Calculated properties

formula; system; theory; nearest-neighbor Ce-P distance (charge state +1) [Å]; off-centre displacement of the Ce atom at charge +1 [Å]; nearest-neighbor Ce-P distance (charge state 0) [Å]; off-centre displacement of the Ce atom at charge 0 [Å]
ZB indium phosphide; cerium-for-indium substitution; r²SCAN+rVV10; 2.68; 0.67; 2.72; 0.39